Simulation summary

Crystal; Symmetry; Case; Theory; Remark; Result
Mg0.375Zn0.625V2O4; I41/a, No. 88; random substitutional alloy; HSE06; -; calculated VBM–CBM gap 2.78 eV
Na3AlS3; P21/c; (100) surface, ending in S over Na; r2SCAN; -; calculated surface band gap 3.43 eV
CaSc2O4; Fd-3m, No. 227; La-for-Ca substitution (La_Ca); r2SCAN with HSE06 band edges; further charges may be stable; "no. of unpaired electrons for defect charge +1 0.00; no. of unpaired electrons for defect charge 0 1"
BaPt2P3; P21/c, No. 14; S-for-P substitution (S_P), 4e (0.07, 0.12, 0.57); DD-RSH-CAM; -; "transition level ε(0/+) measured from the VBM 0.48 eV; donor ionization energy (0/+) 0.01 eV"